First-principles data

crystal	space group	functional	result	experimental value
monoclinic CrP4O12	No. 4	r2SCAN+U	density-of-states mass of conduction electrons 16 mₑ; effective density of states in the conduction band at 300 K 1.6e+21 per cm³; energy difference from the first conduction band to the next with the same spin 0.00 eV; energy separation to the opposite-spin conduction band minimum 2.22 eV; mh 14 mₑ; mdh* 8.0 mₑ	-
triclinic AgBi6O4(AsO4)4	No. 2	r²SCAN	n(As 4s) per atom summed over filled states 0.5; VBM-referenced center of mass of the occupied As 4s partial DOS -8.66 eV; n(As 4p) per atom summed over filled states 1.2; VBM-referenced center of mass of the occupied As 4p partial DOS -5.01 eV; n(O 2p) per atom summed over filled states 5.0; VBM-referenced center of mass of the occupied O 2p partial DOS -2.74 eV	-
orthorhombic BaCaMgSbAs	No. 36	r2SCAN+rVV10	density-of-states mass of conduction electrons 0.48 mₑ; effective density of states in the conduction band at 300 K 8.3e+18 per cm³; splitting between the lowest and second-lowest conduction bands 1.12 eV; mh 0.42 mₑ; mdh* 0.59 mₑ; effective DOS Nv (T = 300 K) 1.1e+19 per cm³	-
monoclinic TaF5 (tantalum fluoride)	No. 12	r2SCAN+rVV10	shear modulus of elasticity 17.2 GPa; Young's modulus 40.0 GPa; lateral contraction ratio ν 0.16; density 5.77 g/cc; B 19.5 GPa; universal elastic anisotropy (AU) 0.28	density 5.19 g/cm³ (monoclinic, single crystal)
orthorhombic CoSO4	No. 31	HSE06	largest magnitude of the magnetisation integrated over one Co-centred atomic sphere 2.64 Bohr magnetons	CoSO4 (β, Pnma): ordered moment 3.8 μB (for Co, 4.2 K)
cubic intermetallic Sr2Ca6Ir	No. 225	r²SCAN	Fermi-level density of states g(EF) in the presence of SOC 0.81 per eV per atom	-
C22H18CuEr2N2O18	P-1	r2SCAN+rVV10	magnitude of the Cu quadrupole coupling constant 46.3 MHz; highest-frequency Cu NQR line 24.1 MHz	-
orthorhombic Ir2HfSi (iridium hafnium silicide)	No. 63	r²SCAN	E_f -1.00 eV atom⁻¹	-
Mg2CrB6	Pbam	r²SCAN	magnetic moment per atom 0.00 μ_B/atom	-
Ca4Mn3SbO12	P-1	r2SCAN+U	Ca 3d PDOS at EF (states/eV/Ca atom) 0.005; Mn 3d PDOS at EF (states/eV/Mn atom) 0.31; Sb 5s PDOS at EF (states/eV/Sb atom) 0.025; Sb 5p PDOS at EF (states/eV/Sb atom) 0.007; O 2p PDOS at EF (states/eV/O atom) 0.056	-
rhombohedral Y8GeSe3S4	No. 166	r²SCAN	Y 4d PDOS at EF (states/eV/Y atom) 0.64; Ge 4s PDOS at EF (states/eV/Ge atom) 0.004; Ge 4p PDOS at EF (states/eV/Ge atom) 0.13; Se 4p PDOS at EF (states/eV/Se atom) 0.081; S 3p PDOS at EF (states/eV/S atom) 0.057	-
trigonal CsBiHgCl6 (cesium bismuth mercury chloride)	No. 149	r2SCAN shifted to the HSE06 gap + SOC	static refractive index n(0) 1.84; high-frequency dielectric constant ε∞ 3.37; refractive index at 589 nm 1.90; zero-frequency electronic birefringence Δn(0) 0.017; birefringence at 589 nm 0.023; Abbe number 18	-